Calculated properties

- amorphous Si3N4 with surface concentrations [F] = 4.3 nm⁻² and [NH] = 4.3 nm⁻², etch step (*N)SiF3 + HF(g) + HF(g) → *NH + HF(g) + SiF4(g) (HF breaking the last Si-N back bond, with a second HF as the proton's relay; once the site has reacted with 2 HF), initial d(Si-F) = 1.57, 1.57, 1.58 Å and d(Si-N) = 1.68 Å at the reacting Si, 1.68 Å bond broken, cell area 1.16 nm²: transition-state theory on rev-vdW-DF2//r²SCAN+rVV10 (remark: r2SCAN+rVV10 missed its lab check on barriers; a higher saddle may lie on the way; a lower adsorbed state, with the proton already passed, may exist; its edge-sharing tetrahedra may be unusually reactive; one patch of a glass that a learned potential made; one site of one small amorphous model; the reference surface relaxed to a lower form; the surface is metastable, as it has a lower form) log10 of the rate constant of crossing the barrier in s⁻¹ (from the adsorbed state, 25 °C) -4.3, log10 of the rate constant of crossing the barrier in s⁻¹ (from the adsorbed state, 250 °C) 2.2, log10 of the rate constant of crossing the barrier in s⁻¹ (from the adsorbed state, 600 °C) 5.6
- alpha-cristobalite SiO2 (101) surface, single silanol coverage 4.9 /nm², reaction Ge-O-H* + Hf(NMe2)4 → Ge-O-Hf(NMe2)3* + HNMe2 (next cycle's ligand exchange; following O-H* + GeCl4 → O-GeCl3* + HCl and then O-GeCl3* + H2O → O-GeCl2(OH)* + HCl and then O-GeCl2(OH)* + H2O → O-GeCl(OH)2* + HCl and then O-GeCl(OH)2* + H2O → O-Ge(OH)3* + HCl; the grafted Ge is bonded to one O of the surface), lateral cell area of 1.63 nm²: transition-state theory on ωB97M-V//r²SCAN+rVV10 (remark: r2SCAN+rVV10 missed its lab check on barriers; a barrierless path may exist; a lower path may exist) log10 of the rate constant of crossing the barrier in s⁻¹ (from the adsorbed state, 100 °C) 10.7, log10 of the rate constant of crossing the barrier in s⁻¹ (from the adsorbed state, 200 °C) 11.2, log10 of the rate constant of crossing the barrier in s⁻¹ (from the adsorbed state, 300 °C) 11.6, log10 of the rate constant of crossing the barrier in s⁻¹ (from the adsorbed state, 400 °C) 11.9
- H-terminated Si(110) except at the reaction site, reaction SiH3CH3(g) → SiH2CH3* + H* (dissociative adsorption) at two bonded surface atoms (bare Si and bare Si), lateral cell area of 1.25 nm²: transition-state theory on r²SCAN+rVV10 (remark: this method missed its lab check on barriers) log10 of the rate constant of crossing the barrier in s⁻¹ (from the adsorbed state, 800 °C) 10.5, log10 of the rate constant of crossing the barrier in s⁻¹ (from the adsorbed state, 1000 °C) 10.8
- clean Si(001)-2×1, with its top layer of Ge, reaction SiHCl3(g) → SiHCl2* + Cl* (dissociative adsorption; the two halves go to the two atoms of one dimer) at whichever two nearby dimer atoms give the lowest path (bare Ge and bare Ge), 2.36 nm² cell: transition-state theory on HSE06-D3(BJ)//r²SCAN+rVV10 (remark: r2SCAN+rVV10 missed its lab check on barriers) log10 of the rate constant of crossing the barrier in s⁻¹ (from the adsorbed state, 800 °C) 10.0, log10 of the rate constant of crossing the barrier in s⁻¹ (from the adsorbed state, 1000 °C) 10.3
- clean Si(001)-2×1, with one C atom in the nearest like top site that isn't bonded to the site, reaction AsH3(g) → AsH2* + H* (dissociative adsorption) at the two atoms of one dimer (bare Si and bare Si), 2.36 nm² cell: transition-state theory on rev-vdW-DF2//r²SCAN+rVV10 (remark: r2SCAN+rVV10 missed its lab check on barriers) log10 of the rate constant of crossing the barrier in s⁻¹ (from the adsorbed state, 800 °C) 10.3, log10 of the rate constant of crossing the barrier in s⁻¹ (from the adsorbed state, 1000 °C) 10.7
- bare Si(001)-2×1 surface with one P atom buried just below the reaction site, reaction SiH4(g) → SiH3* + H* (dissociative adsorption) at the two atoms of one dimer (bare Si and bare Si), lateral cell area of 2.36 nm²: transition-state theory on r²SCAN+rVV10 (remark: this method missed its lab check on barriers) log10 of the rate constant of crossing the barrier in s⁻¹ (from the adsorbed state, 800 °C) 10.9, log10 of the rate constant of crossing the barrier in s⁻¹ (from the adsorbed state, 1000 °C) 11.0